Within r2SCAN meta-GGA, KVO$_3$ (potassium metavanadate) [No. 57] is found to have an ion-clamped dielectric constant of 3.14. rutile TiO2 [P42/mnm] (on the r2SCAN structure) was studied in r2SCAN with independent particles and HSE06's gap, where its ion-clamped dielectric constant equals 5.99. Experimentally, TiO2 (P42/mnm) has an electronic permittivity of 7 (rutile).